WIrO4 (Cmmm) by GGA-PBE -> density of electronic states g(E) within roughly 0.2 eV on either side of the Fermi level 0.277 states/eV per atom, GH 92.46 GPa, polycrystalline Young's modulus (Hill) 248.3 GPa
(100)-oriented MnP-type palladium monosilicide surface, 8.3 Å thick by rev-vdW-DF2 -> density of electronic states g(E) within roughly 0.2 eV on either side of the Fermi level 0.387 states/eV per atom
(100)-oriented ZrTa2 surface (I4/mmm), 5.0 Å thick by WC -> density of electronic states g(E) within roughly 0.2 eV on either side of the Fermi level 1.052 states/eV per atom
SrAg2 (Imma), (110) surface, 6.2 Å film by PBE+D3(BJ) -> density of electronic states g(E) within roughly 0.2 eV on either side of the Fermi level 0.413 states/eV per atom